Compound  Symmetry  System  Method  Remark  Result  experiment
KNaTl2O2  Cm  Pb substituting for Tl (site 1 of 2), 1 out of 12  WC  doubtful: it includes the strain energy of another functional's geometry  energy of substitution 0.37 eV  -
Pd2Te3  R-3c  S substituting for Te, 1 out of 18  MS-PBEl  -  density of states within about 0.4 eV of the Fermi energy 0.512 states/eV per atom  -
half-Heusler ZrPdGe (110)  -  10.8 Å slab  MACE-MPA-0+D3(BJ) (machine-learned potential)  -  surface energy per unit area 1.99 J/m^2  -
SnPtS2Te2  P3m1  Ga substituting for Sn, 25% Ga-doped  rVV10  -  density of states within about 0.4 eV of the Fermi energy 0.316 states/eV per atom  -
PtAuAg2 (110)  Pmm2  4.6 Å slab  DFT (PBEsol)  -  surface energy per unit area 1.24 J/m^2  -
Ru2Rh2Co3  R3m  -  vdW-DF2  doubtful: it includes the strain energy of another functional's geometry  formation energy 0.17 eV atom⁻¹  -
HfPdNi (110)  I4mm  9.3 Å slab  DFT-LDA  -  density of states within about 0.2 eV of the Fermi energy 0.674 states/eV per atom  -
Sn4Se3STe4  Cm  -  r²SCAN+rVV10  -  formation energy -0.28 eV atom⁻¹  -
Ba3SrAg  Pm-3m  -  PET-MAD-S 1.6 (machine-learned potential)  -  formation energy -0.05 eV atom⁻¹  -
CoS2  Pa-3  -  DFT (PBEsol)  -  a-axis length 5.397 Å; density 5.199 g/cm³; average nearest-neighbour interatomic distance 2.206 Å; minimum distance between any two atoms 2.183 Å  a = 5.53 Å (cP12), density = 4.8213 g/cm³ (300 K)
Sc3Cu4Sn2  P31m  neutral Sn-on-Sc antisite defect, cell size N_atoms = 27  DFT (PBEsol)  -  density of states within about 0.4 eV of the Fermi energy 0.545 states/eV per atom  -
Hf4MoIr3  Fmmm  -  r2SCAN meta-GGA  -  theoretical E_gap 0.00 eV  -
Sc2TiMnSi2  P-4m2  -  DFT (PBEsol)  -  atomic volume 16.2 Å^3/atom  -
Ti2GaN  P63/mmc  (10-10) surface, 5.2 Å film  HSE06 hybrid DFT  doubtful: it includes the strain energy of another functional's geometry  surface energy per unit area 2.39 J/m^2  -
Mg3Ru3Ga2B  P31m  -  r²SCAN+SOC  -  density of states within about 0.4 eV of the Fermi energy 0.500 states/eV per atom  -
Zr5P2Se4  C2/m  Sc substituting for Zr (site 1 of 3), 1 in 15  r²SCAN+D3(BJ)  -  a-axis length 6.395 Å; b 3.692 Å; cell parameter along the c axis 19.39 Å; mean distance between the dopant and its 6 nearest neighbours 2.726 Å; change in cell volume per atom 0.089 %  -
La4SbSe3  Pmmm  -  r2SCAN meta-GGA  -  density of states within about 0.4 eV of the Fermi energy 0.547 states/eV per atom  -
K7NbAs4  Pmn2_1  neutral missing K atom (11-fold site), cell size N_atoms = 24  DFT-LDA  -  net μ_spin per cell 0.912 Bohr magnetons; maximum spin magnetic moment on a single atom 0.054 Bohr magnetons  -
Ta2PdSe6  C2/m  neutral Pd vacancy, 45-atom cell  r2SCAN meta-GGA  -  density of states within about 0.4 eV of the Fermi energy 0.246 states/eV per atom  -
Ga4AlP2Sb3  Cm  -  TM  -  theoretical E_LUMO − E_HOMO 0.000 eV  -
CsCl-type CoSi  -  Ti substituting for Co, 25% Ti-doped  PBEsol+DMFT  -  maximum long-time d-shell magnetic moment in the paramagnetic phase 0.230 Bohr magnetons; largest unscreened (instantaneous) d-shell local moment 1.668 Bohr magnetons  -
Zr4ZnInC2 (11-20)  P-6m2  8.3 Å slab  r²SCAN+D3(BJ)  -  density of states within about 0.2 eV of the Fermi energy 0.649 states/eV per atom  -
NiCu3  P4/mmm  (110) surface, 5.3 Å film  HISS  doubtful: it includes the strain energy of another functional's geometry  surface energy per unit area 1.67 J/m^2  -
Sc4Ru3Si  -  (110)-cut slab, thickness ≈ 9 Å, indices referred to the ordered cell, Ni substituted for the outermost Ru  DFT-LDA  -  density of states within about 0.2 eV of the Fermi energy 0.633 states/eV per atom  -
Sc3FeSi3  C2/m  Co substituting for Fe, 1 in 6  mBEEF  -  density of states within about 0.4 eV of the Fermi energy 0.568 states/eV per atom  -
LaLu3Cr4C2Si4  Amm2  -  DFT (PBEsol)  -  formation energy -0.52 eV atom⁻¹  -
Li2TlICl2  I-42m  -  r²SCAN+rVV10  -  atomic volume 26.1 Å^3/atom  -
ScAl2 (10-10)  P6_3/mmc  9.2 Å slab  optB88-vdW  -  density of states within about 0.2 eV of the Fermi energy 0.810 states/eV per atom  -
MoIr2 (001)  I4_1/amd  17.3 Å slab  r2SCAN meta-GGA  -  surface energy per unit area 3.48 J/m^2  -
FrAu2As  P2_1/m  -  DFT (PBEsol)  -  theoretical largest eigenvalue gap in the neighborhood of the Fermi level 0.804 eV; theoretical E_LUMO − E_HOMO 0.804 eV  -
Y3Ir (100)  Pnma  3.6 Å slab  DFT-LDA  -  density of states within about 0.2 eV of the Fermi energy 1.376 states/eV per atom  -
Tl2CdGeS4  I-42m  (001) surface, 6.5 Å film  HSE06 hybrid DFT  -  theoretical direct gap Eg,dir 0.810 eV  -